Computed values

With r2SCAN meta-GGA, we obtain for AuAg3 [I4/mmm] a density of 12.47 g/cm³, a mean distance to the nearest neighbour of 2.901 Å, a lattice constant a of 4.103 Å, a lattice constant c of 8.233 Å and a mean distance from the Ag site to its 12 nearest neighbours of 2.904 Å.